Q: What does DFT (PBEsol) give for a (110) slab of V-Mo-Fe compound V5MoFe4 (P4/mmm, #123) (8.2 Å thick film)?
A: The surface energy is 2.6 J m-2.

Q: What does SOGGA give for a (110) slab of titanium ruthenium silicide (TiRu5Si4) (P4/mmm, #123) (8.3 Å thick film) (remark: doubtful: it includes the strain energy of another functional's geometry)?
A: The surface energy is 2.3 J m-2.

Q: What does PET-OMat-S (machine-learned potential) give for a (010) slab of Ta-W-Mo compound TaW2Mo (Immm, #71) (8.9 Å thick film)?
A: The surface energy is 3.0 J m-2.

Q: What does HSE06 hybrid DFT give for a (010) slab of strontium titanium oxide (SrTiO3) (P21/m, #11) (5.8 Å thick film)?
A: The surface energy is 0.8 J m-2.

Q: What does DFT (PBEsol) give for a (100) slab of lanthanum platinum germanide (LaPtGe3) (I4mm, #107) (6.7 Å thick film)?
A: The surface energy is 0.9 J m-2.

Task: estimate the DFT (PBEsol) result for a (100) slab of Nb-Ni-Cu compound Nb6NiCu (I4/mmm, #139) (11.6 Å thick film).
Answer: surface energy 2.3 J m-2

Task: estimate the PET-OMat-S (machine-learned potential) result for a (110) slab of Ti-In compound Ti3In (Fm-3m, #225) (9.3 Å thick film) (remark: doubtful: the cells may differ in a second way, such as a distortion that only some of them made, so their differences needn't come from the stated change).
Answer: surface energy 1.3 J m-2

Task: estimate the r2SCAN meta-GGA result for the (100) surface of Cs2HfCl4Br2 (C2/m) (19.1 Å film).
Answer: surface energy 0.1 J m-2

Q: What does r2SCAN+SOC give for a (001) slab of magnesium rhodium selenide (MgRh4Se8) (F-43m, #216) (10.4 Å thick film) (remark: doubtful: it includes the strain energy of another functional's geometry)?
A: The surface energy is 0.4 J m-2.

Q: What does r2SCAN meta-GGA give for a (100) slab of V-Ni-Ga compound V4NiGa (Cmmm, #65) (5.9 Å thick film)?
A: The surface energy is 2.5 J m-2.

Q: What does r2SCAN+SOC give for the (010) surface of Ir6Zn5Ge (Cmmm) (19.1 Å film) (remark: doubtful: it includes the strain energy of another functional's geometry)?
A: The surface energy is 2.0 J m-2.

Task: estimate the r2SCAN+SOC result for a (110) slab of tantalum nitride (TaN) (I41md, #109) (9.2 Å thick film) (remark: doubtful: it includes the strain energy of another functional's geometry).
Answer: surface energy 3.2 J m-2

Q: What does HSE06 hybrid DFT give for the (100) surface of CaCu2GeSe4 (I-42m) (9.1 Å film)?
A: The surface energy is 0.6 J m-2.

Q: What does rev-vdW-DF2 give for the (001) surface of AgAs2 (P21/c) (11.6 Å film) (remark: doubtful: it includes the strain energy of another functional's geometry)?
A: The surface energy is 0.9 J m-2.

Q: What does HSE06 hybrid DFT give for a (100) slab of Si2CGe (C2, #5) (6.9 Å thick film) (remark: doubtful: it includes the strain energy of another functional's geometry)?
A: The surface energy is 1.2 J m-2.

Q: What does HSE06 hybrid DFT give for a (11-20) slab of rubidium potassium cadmium phosphide (Rb2K2CdP2) (R-3m, #166) (11.6 Å thick film)?
A: The surface energy is 0.2 J m-2.